{"compound": "non-crystalline Ga-Zn oxide of metal composition Ga:Zn = 1:2", "system": "Zn atom (bonded to 4 O at 1.88 to 2.10 Å) (the lower in coupling of 2 such), defect-free, quenched sample 7", "method": "LAK on r2SCAN geometries", "remark": "such values missed their lab check; a learned potential made the glass", "zinc-67 quadrupolar coupling C_Q [MHz]": 21.6}
{"compound": "non-crystalline In-Zn oxide of metal composition In:Zn = 1:2", "system": "Zn atom (bonded to 4 O; 2.73 Å from the defect) at an O vacancy (charge +2; the missing O was bonded to 2 In and 2 Zn; nearest metals In at 2.4 Å, Zn at 2.5 Å, Zn at 2.7 Å, In at 2.8 Å and Zn at 2.9 Å)", "method": "r2SCAN", "remark": "such values missed their lab check; a learned potential made the glass; includes a lasting rearrangement of the glass", "zinc-67 quadrupolar coupling C_Q [MHz]": 25.0, "η (EFG)": 0.50}